amorphous Ga-Zn oxide (Ga:Zn = 5:1), O atom (of a hydroxyl; neighbours Ga at 1.87 Å (which has 4 O), Zn at 2.01 Å (4 O), Zn at 2.19 Å (5 O); H at 1.027 Å; 1.03 Å from the defect) at interstitial H (charge -1; as a hydroxyl; nearest metals Ga at 2.4 Å, Zn at 2.5 Å, Zn at 2.5 Å, Ga at 2.6 Å and Ga at 2.7 Å) by r²SCAN ΔSCF (remark: a learned potential made the glass; metals trap two of the electrons; includes a lasting rearrangement of the glass; without the cell's charged background, about 0.2 eV higher per unit of positive charge) → ΔBE(O 1s) relative to the O mean in the defect-free film 1.02 eV
S-doped wurtzite ZnO (8.33% anion substitution), stress-free, Zn48O44S4 cell by r²SCAN+rVV10 (remark: not checked against measurements) → squared thickness-mode coupling factor k_t² 7.6 %
hafnon (HfO$_{4}$Si), Zr at an interstitial site ($\mathrm{Zr_{i}}$), in the lowest form on its migration path by r2SCAN (remark: not checked against measurements) → minimum principal component of the elastic dipole tensor, charge state +2, Fermi level at the valence band maximum (positive for expansion) 8.3 eV, intermediate principal component of the defect elastic dipole in charge state +2, Fermi energy at the valence-band maximum, positive for a defect that expands the host 23.4 eV, P$_{1}$ in the +2 charge state for E$_{F}$ = E$_{v}$ (elastic dipole principal values ordered P$_{1}$ ≥ P$_{2}$ ≥ P$_{3}$, positive for dilatation of the crystal) 32.8 eV
transfer of the cyclic CCHCHCHCH ligand from adsorbed Ir(cyclo[CCHCHCHCH])(CO)$_{2}$ to the Ir(100) surface, giving Ir(CO)$_{2}$* and cyclo[CCHCHCHCH]* by r²SCAN+rVV10//rev-vdW-DF2 (remark: the same calculation in rev-vdW-DF2 missed its lab check; an adsorbate's ring lies on the surface, and has nearly left its metal) → E$_{TS}$ − E$_{IS}$, with the adsorbed reactant as initial state 0.80 eV